Calculated properties

* silicon nitride (Si₃N₄), recoiling N atom, β-Si3N4 structure, on a threefold axis, bonded to 3 Si, 182-atom cell at 0 K, kicked about 3° off the line of one of its bonds, towards that neighbour, 3° from pointing at a bonded neighbour, 87° from the c axis, on a line that passes 0.1 Å from the Si atom 1.7 Å ahead, one trajectory after a recoil of 51.4 eV: PBEsol on r2SCAN geometries (remark: not checked against measurements) max. PE over trajectory frames (perfect lattice taken as zero) 38.09 eV